mercury zinc telluride HgZnTe2 (P3m1, #156) | GGA-PBEsol (remark: without LO-TO splitting) | ω_max(Γ) 174 cm⁻¹
tetragonal PbTiO3, +1.6% [001] uniaxial strain | HSE06 hybrid DFT | computed energy band gap 3.2 eV
TiGeSi (F222, #22), ε_biax = -0.5% in the (001) plane | GGA-PBEsol | atomic volume 15 Å3/atom
Ta2CrMoP4 (P3m1) | r2SCAN meta-GGA | computed energy band gap 0.0 eV
Li6SiCrO8 (Pm, #6) | GGA-PBE (remark: doubtful) | electron effective mass 8.18 m0
TaNbMo2Ir4Si4 (Pm, #6), ε_biax = -1.6% in the (001) plane | GGA-PBEsol | magnetic moment 0.0 μB per atom
K2NCl (P-6m2, #187) | GGA-PBE (remark: doubtful) | atomic volume 30 Å3/atom
tin hafnium oxide SnHfO4 (P-421m, #113) | r2SCAN meta-GGA | polycrystalline shear modulus in the Voigt-Reuss-Hill approximation 101.7 GPa | Young's modulus (Voigt–Reuss–Hill average) 263.9 GPa | C11 270.4 GPa | C12 186.6 GPa | C13 156.9 GPa | C33 434.6 GPa
lithium niobium silver oxide LiNb2AgO6 (R32, #155), -1% [0001] uniaxial strain | GGA-PBE | E_strain 0.606 meV per atom | axial stress under uniaxial loading (tensile positive) -1.632 GPa
CaHgSn2 intermetallic (P4/mmm, #123) | PET-OMat-S (machine-learned potential) | atomic volume 26 Å3/atom
hafnium zirconium nitride Hf3ZrN4 (C2/c, #15) | LAK (remark: doubtful: it includes the strain energy of another functional's geometry) | energy difference ΔE with respect to the C2/m arrangement having 42% dissimilar-atom pairs -0.216 meV per atom
Al2PAs (Pmn21) | r2SCAN meta-GGA | atomic volume 22 Å3/atom